DFT results

## Si(100)-(2×1) slab with one OH at the same end of every dimer in a row and one H at the opposite end, F atom (in F4S, which has no bond to the surface; bonded to S; one of 2 alike) of reacted SF6 (split into F4S (with no bond to the surface) and 2 × F (on Si)), adsorbed at an areal density of 0.85/nm²
r2SCAN ΔSCF on r2SCAN+rVV10 geometries results
remark: not checked against measurements; other products may be lower; less sure, as electrons probably drifted into a level that the hole pulls down
F 1s core-electron binding energy shift (ΔCEBE) relative to F bound to S in an isolated SF6 molecule: -2.15 eV
screening term in ΔE_B(F 1s) relative to S-bound F in SF6(g): -2.08 eV

## hydroxylated monoclinic HfO2(-111), with 2.3 terminal OH and 2.3 bridging OH per nm², F atom (in ClF, which has no bond to the surface; bonded to Cl; accepting an H bond from O) of reacted ClF3 (split into ClF2 (on Hf) and F (on Hf)), coverage 0.76 per nm²
r2SCAN ΔSCF on r2SCAN+rVV10 geometries results
remark: not checked against measurements; other products may be lower; less sure, as electrons probably drifted into a level that the hole pulls down
F 1s binding energy minus the mean 1s binding energy of the inequivalent F atoms bonded to Cl in gaseous ClF3: -2.84 eV
final-state (screening) part of the F 1s shift (relative to F bonded to Cl in gaseous ClF3, the mean over its unlike such atoms): -1.63 eV

## α-cristobalite SiO2(101) with OSiMe3 and OH coverages of 2.4 and 2.4 nm⁻², F atom (in C2HF3O2; bonded to C; one of 3 alike) of reacted CF3COOH (turned into C3H4F3O2 (with CH3 from the slab, on Si)), adsorbed at an areal density of 0.61/nm²
PBEsol ΔSCF on r2SCAN+rVV10 geometries results
remark: not checked against measurements; one of several forms of this termination; other products may be lower
F 1s core-electron binding energy shift (ΔCEBE) relative to F bound to C in an isolated CF3COOH molecule: -1.57 eV

## OH-terminated m-ZrO2(-111) (4.5 bridging OH nm⁻²), F atom (in C2F3O2; bonded to C, and to Zr of the surface) of reacted CF3COOH (split into C2F3O2 (on Zr) and H (on O)), adsorbed at an areal density of 0.75/nm²
HSE06 ΔSCF on r2SCAN+rVV10 geometries results
remark: not checked against measurements; other products may be lower
F 1s core-electron binding energy shift (ΔCEBE) relative to F bound to C in an isolated CF3COOH molecule: -1.44 eV